Calculations on the decomposition of surface-bound CH₄ to surface-bound CH₃ and H on Ru(0001) with 13.8 coadsorbed CH per nm² (1.02 nm² cell) with harmonic transition-state theory on r2SCAN+rVV10//rev-vdW-DF2 (remark: the same calculation in rev-vdW-DF2 missed its lab check on clean surfaces' barriers) yield a log10 of the forward rate coefficient in s⁻¹ at 200 °C of -7.8, a log10 of the forward rate coefficient in s⁻¹ at 300 °C of -4.7, a log10 of the forward rate coefficient in s⁻¹ at 400 °C of -2.5, a log10 of the backward rate constant in site⁻¹ s⁻¹ at 300 °C and unit coverages of 11.3 and a log10 of the reactive uptake coefficient at 300 °C, excluding site blocking by the layer of -16.3.